Computed values

* thermal ALD of CuAl2 on Al/Cu-terminated θ-CuAl2(101) from Cu(hfac)2, then Al(C2H5)3, doses: 10 Pa for 2 s then 100 Pa for 10 s, with 5 s purges, hfac: hexafluoroacetylacetonate: a mean-field microkinetic model on RPBE//rev-vdW-DF2 (worse than guessing on published processes) (remark: this model missed its lab check; the precursor already loosens a ligand as it lands; the model has no sink for the precursor's carbon, so any that stays limits growth; saturation is unsure, as dense layers rebuild the surface; no growth of CuAl2, with solid C favoured; that may be false, as this functional puts deposition too far uphill) net growth per cycle (GPC) of Al at 200 °C 0.00 atoms/nm², net growth per cycle (GPC) of Cu at 200 °C 0.00 atoms/nm²